- ScInGaN3 (space group Imm2), +2.4% biaxial strain in the (001) plane: GGA-PBEsol static dielectric constant 13
- Mo$_5$Ti (space group P4/mmm), -1% axial strain in the [100] direction: GGA-PBE volume 16 Å³/atom
- B2 AlIr (space group Pm$\bar{3}$m), pressurized to 3 GPa: revTPSS density of states within about 0.2 eV of the Fermi level 0.241 states/eV per atom, mean Fermi velocity 4.897 10⁵ m/s
- TaLaO$_4$ (space group P2/c): HSE computed smallest direct gap 5.773 eV